Calculated properties

Crystal; Symmetry; Case; Functional; Remark; Result
wurtzite AlN; P63mc; Ru on Al's site, charge +2, spin 1/2, about Cs symmetry, nucleus: Al with 4 N at 1.87 to 1.96 Å, 3.2 Å from the atom with the most spin; PBEsol on HSE06 geometries; -; "quadrupole coupling eQVzz/h of ²⁷Al 6.76 MHz; net spin on the atom (in its Voronoi cell) 0.009 electrons"
sapphire (Al2O3); -; Ta interstitial (Ta(i)), charge +2, spin 1/2, about Ci symmetry, nucleus: Al with 6 O at 1.80 to 2.01 Å, 2.9 Å from the atom with the most spin, mean of 2 alike; HSE06 hybrid DFT; "this charge is never the stable one; the sign means little, as η is near 1"; "quadrupole coupling eQVzz/h of ²⁷Al -3.31 MHz; field-gradient asymmetry η 1"